First-principles data

bare TiN(100), bis(cyclopentadienyl)dihydridomolybdenum adsorbed on a full inhibitor layer of aniline (bound by aniline → C6H6N* + ½ H2; 4.5 per nm²), 1.78 nm² cell by r2SCAN+rVV10 (remark: its electronic state is in doubt) => shortest molybdenum–hydrogen distance, from the molecule to an inhibitor 3.26 Å, precursor Mo height above the top non-hydrogen atom of the undisturbed layer 3.7 Å, net Bader charge on the adsorbed molecule 0.02 e
Si(100)-(2×1):OH,H (one pair per dimer, OH confined to one side of the dimer row), MoO2Cl2 adsorbed on a full inhibitor layer of (dimethylamino)trimethylsilane (bound by SiMe3(NMe2) + H* → SiC3H9* + C2H7N; 3.4 per nm²), 1.18 nm² cell by r2SCAN+rVV10 => shortest molybdenum–hydrogen distance, from the molecule to an inhibitor 3.25 Å, precursor Mo height above the top non-hydrogen atom of the undisturbed layer 2.1 Å
clean (110) facet of Mo, MoO2Cl2 adsorbed on a full inhibitor layer of pyrrole (bound by pyrrole → C4H4N* + ½ H2; 4.6 per nm²), 1.54 nm² cell by r2SCAN+rVV10 (remark: the adsorbed precursor is ionized, so this holds only at about one per cell) => shortest molybdenum–hydrogen distance, from the molecule to an inhibitor 2.98 Å, precursor Mo height above the top non-hydrogen atom of the undisturbed layer 0.9 Å, net Bader charge on the adsorbed molecule -0.41 e
amorphous SiO2 with 4.1 OH per nm², MoO2Cl2 adsorbed on a full inhibitor layer of hexamethyldisilazane (bound by SiMe3(NHSiMe3) + H* → SiC3H9* + SiC3H11N; 2.8 per nm²), 1.45 nm² cell by r2SCAN+rVV10 (remark: one patch of a glass that a learned potential made; the slab has a lower form) => shortest molybdenum–hydrogen distance, from the molecule to an inhibitor 3.13 Å, precursor Mo height above the top non-hydrogen atom of the undisturbed layer 0.6 Å, net Bader charge on the adsorbed molecule -0.01 e